First-principles data

Calculations on a 2D sheet of Zn3CdO4 with RPBE yield a m_e* of 0.40 mₑ.

Calculations on CdPbTe2 (space group P4/mmm, #123) with rVV10 (remark: doubtful) yield a DOS within ~0.2 eV of E_F of 0.268 states/eV per atom.

Calculations on NbSSe (space group P-6m2, #187) with DFT (r2SCAN) (remark: doubtful) yield a DOS within ~0.4 eV of E_F of 0.674 states/eV per atom.

Calculations on Sn2Pd4Au3 (space group P-3m1, #164) with DFT (PBEsol) yield a C11 of 109.2 GPa, a C12 of 115.8 GPa, a C13 of 113.5 GPa, a C33 of 170.3 GPa and a C44 of 53.81 GPa.

With DFT (PBE), we obtain for Al2CaSrO6 (space group P4/mmm, #123) a DOS within ~0.2 eV of E_F of 0.641 states/eV per atom.

Calculations on InS (space group R3m, #160) with SevenNet-0+D3(BJ) (machine-learned potential) yield a C44 of 8.70 GPa.

With DFT (r2SCAN), we obtain for ZnMgO2 (space group P-6m2, #187) (-0.5% biaxial strain in the (10-10) plane) a V/N of 11 A^3/atom.

In the lab, unstrained Bi2Te3 (tetradymite-type, R-3m) shows a band gap of 0.13 eV (300 K). With r²SCAN+rVV10, we obtain for Bi2Te3 (space group R-3m, #166) (-1% biaxial strain in the (0001) plane) a calculated E_g of 0.8 eV.

Calculations on Ge2STe (space group Cm, #8) with DFT (PBEsol) yield a calculated minimum direct band gap of 0.432 eV.

Calculations on InBN2 (space group P-6m2, #187) with rev-vdW-DF2 yield a DOS within ~0.2 eV of E_F of 0.125 states/eV per atom.

Calculations on VMoC2 (space group R-3m) with DFT (PBEsol) yield a mass per unit volume of 7.494 g/cc, a nearest-neighbor distance averaged over all atoms of 2.098 angstrom, a lattice parameter a of 2.991 angstrom, a c lattice constant of 14.66 angstrom and a mean distance between the vanadium site and the 6 closest atoms of 2.079 angstrom.

With MACE-MPA-0 (machine-learned potential), we obtain for TiHf2CN2 (space group I4/mmm, #139) a V/N of 11 A^3/atom.

Calculations on Ni2Pd3CoSi3 (space group I-4m2, #119) with DFT (PBEsol) yield a V/N of 14 A^3/atom.

Calculations on ZnMgPI (space group P3m1, #156) (at 2 GPa) with DFT (PBEsol) yield a lattice parameter a of 4.219 angstrom, a c lattice constant of 6.791 angstrom, a mass per unit volume of 3.927 g/cc, a nearest-neighbor distance averaged over all atoms of 2.417 angstrom, a shortest Zn–X distance (X in the first shell) of 2.212 angstrom and a maximum first-shell bond length around zinc of 2.212 angstrom.

As measured, unstrained SiC (3C, F-43m) has a smallest direct gap of 6.0 eV (298 K). Calculations on 4H-SiC (space group P6_3mc, #186) (+1.5% biaxial strain in the (0001) plane) with revPBE yield a calculated minimum direct band gap of 3.337 eV.

With PET-OMat-S+D3(BJ) (machine-learned potential), we obtain for Na2HCl (space group R-3m) a G_H of 17.10 GPa, a modulus of elasticity (Hill average) of 41.98 GPa, a C11 of 48.29 GPa, a C12 of 19.32 GPa, a C13 of 11.32 GPa and a C33 of 50.46 GPa.

With DFT (PBE), we obtain for Mn4Se3Te (space group Pmm2, #25) a maximum first-shell bond length around manganese of 3.237 angstrom.

Calculations on PtNiPd2Ge4 (space group Pm, #6) (-1.6% biaxial strain in the (001) plane) with DFT (PBEsol) yield a calculated E_g of 0.0 eV.

Calculations on TiMgO3 (space group Pm-3m, #221) with RPBE (remark: doubtful) yield a hole eff. mass (directional harmonic avg.) of 1.471 mₑ.

With DFT (PBE), we obtain for K2As2SnS6 (space group P-3) (on the lattice of Tl2As2SnS6) a lowest Γ-point phonon frequency excluding acoustic modes (imaginary reported as negative) of 54.18 cm-1, a mean clamped-ion dielectric constant of 6.096 and an isotropically averaged refractive index n(λ → ∞) of 2.469.

With vdW-DF-cx, we obtain for BiGaInF (space group P6_3mc, #186) (remark: doubtful: it relaxed to a cell whose proportions differ from the given one's by over 8%) a V/N of 27 A^3/atom.

Calculations on AlGaN2 (space group Pm, #6) (-1.2% biaxial strain in the (010) plane) with DFT (PBEsol) yield a m_e* of 0.25 mₑ.

With DFT (LDA), we obtain for CoCs3Br5 (space group I4/mcm, #140) a net spin moment of 0.3 μB/atom.

Calculations on a 2D sheet of Bi3SbTe6 with DFT (PBE) yield an EA of 4.5 eV.

Calculations on Co3Ti3Ge2Si (space group P-6, #174) with DFT (LDA) yield a DOS within ~0.2 eV of E_F of 0.771 states/eV per atom.

With RPBE, we obtain for CdPb2Te3 (space group P-3m1, #164) a V/N of 35 A^3/atom.

With DFT (PBE), we obtain for AlAgSSe (space group R3m, #160) (-3% biaxial strain in the (0001) plane) (remark: without LO-TO splitting) a highest Γ-point phonon frequency of 531 cm-1.

With DFT (PBEsol), we obtain for GaAlY2O6 (space group R3, #146) (remark: doubtful) a hole eff. mass (directional harmonic avg.) of 1.808 mₑ.

With PET-OMAD-S (machine-learned potential), we obtain for In2AgLiSe4 (space group I-4, #82) a K_0 of 40 GPa.

Calculations on B2NP (space group P3m1, #156) with PBEsol0 yield a calculated E_g of 1.7 eV.

Calculations on Ir6WNb (space group P-6m2, #187) (-2% uniaxial strain along [0001]) with DFT (PBEsol) yield a lattice parameter a of 5.531 angstrom, a c lattice constant of 4.314 angstrom, a mass per unit volume of 20.78 g/cc, a nearest-neighbor distance averaged over all atoms of 2.680 angstrom, a shortest Ir–X distance (X in the first shell) of 2.676 angstrom and a maximum first-shell bond length around iridium of 2.811 angstrom.

Calculations on a 2D sheet of In2SeS with DFT (PBEsol) (remark: doubtful) yield an EA of 4.5 eV.